{"compound": "ScZr2In", "space_group": "P4/mmm", "method": "r2SCAN+rVV10", "maximum atomic magnetic moment μ_max [μ_B]": 0.38, "μ0M [T]": 0.00, "magnitude of the spin polarisation of the Fermi-level density of states [%]": 0.00, "energy of the lowest non-ferromagnetic order relative to the ferromagnetic state [meV per magnetic atom]": -9}
{"compound": "WMo2O8", "space_group": "P-3m1", "method": "r2SCANh", "maximum atomic magnetic moment μ_max [μ_B]": 0.06, "μ0M [T]": 0.02}
{"compound": "Co21Ge2B6", "space_group": "Fm-3m", "method": "r2SCAN", "maximum atomic magnetic moment μ_max [μ_B]": 2.09, "μ0M [T]": 1.03, "magnitude of the spin polarisation of the Fermi-level density of states [%]": 48, "energy of the lowest non-ferromagnetic order relative to the ferromagnetic state [meV per magnetic atom]": 26, "measured": "saturation moment per atom 0.406 μB (Cr23C6 type)"}
{"compound": "Sc5O2", "space_group": "C2/c", "method": "r2SCAN", "maximum atomic magnetic moment μ_max [μ_B]": 0.27, "μ0M [T]": 0.00, "magnitude of the spin polarisation of the Fermi-level density of states [%]": 0.00, "energy of the lowest non-ferromagnetic order relative to the ferromagnetic state [meV per magnetic atom]": -45}
{"compound": "MnFe3Al4", "space_group": "P4/mmm", "method": "PBEsol", "remark": "the magnetic order is undecided", "maximum atomic magnetic moment μ_max [μ_B]": 2.11, "μ0M [T]": 0.04, "magnitude of the spin polarisation of the Fermi-level density of states [%]": 50, "energy of the lowest non-ferromagnetic order relative to the ferromagnetic state [meV per magnetic atom]": -2}
{"compound": "LiFe2F6", "space_group": "P4_2nm", "method": "r2SCAN+U", "maximum atomic magnetic moment μ_max [μ_B]": 4.08, "μ0M [T]": 0.00, "energy of the lowest non-ferromagnetic order relative to the ferromagnetic state [meV per magnetic atom]": -36}
{"compound": "TaNi7", "space_group": "I4/mmm", "method": "r2SCAN", "remark": "the magnetic order is undecided", "maximum atomic magnetic moment μ_max [μ_B]": 0.73, "μ0M [T]": 0.29, "magnitude of the spin polarisation of the Fermi-level density of states [%]": 55, "energy of the lowest non-ferromagnetic order relative to the ferromagnetic state [meV per magnetic atom]": 3}
{"compound": "MgTiFeRu2Rh3B2", "space_group": "P2/m", "method": "r2SCAN", "maximum atomic magnetic moment μ_max [μ_B]": 3.29, "μ0M [T]": 0.00, "magnitude of the spin polarisation of the Fermi-level density of states [%]": 0.00, "energy of the lowest non-ferromagnetic order relative to the ferromagnetic state [meV per magnetic atom]": -25}
{"compound": "Mn3Co4Ga", "space_group": "I4/mmm", "method": "r2SCAN", "maximum atomic magnetic moment μ_max [μ_B]": 3.12, "μ0M [T]": 1.55, "magnitude of the spin polarisation of the Fermi-level density of states [%]": 72, "energy of the lowest non-ferromagnetic order relative to the ferromagnetic state [meV per magnetic atom]": 94}
{"compound": "LaYMn4Si4", "space_group": "P4/mmm", "method": "r2SCAN", "maximum atomic magnetic moment μ_max [μ_B]": 3.39, "μ0M [T]": 0.00, "magnitude of the spin polarisation of the Fermi-level density of states [%]": 0.00, "energy of the lowest non-ferromagnetic order relative to the ferromagnetic state [meV per magnetic atom]": -106}
{"compound": "VP2O6", "space_group": "C2/c", "method": "r2SCAN+U", "maximum atomic magnetic moment μ_max [μ_B]": 2.24, "μ0M [T]": 0.00, "energy of the lowest non-ferromagnetic order relative to the ferromagnetic state [meV per magnetic atom]": -54.5}
{"compound": "LaNi4Au8", "space_group": "I4/mmm", "method": "r2SCAN", "remark": "the magnetic order is undecided", "maximum atomic magnetic moment μ_max [μ_B]": 0.55, "μ0M [T]": 0.00, "magnitude of the spin polarisation of the Fermi-level density of states [%]": 0.00, "energy of the lowest non-ferromagnetic order relative to the ferromagnetic state [meV per magnetic atom]": -2}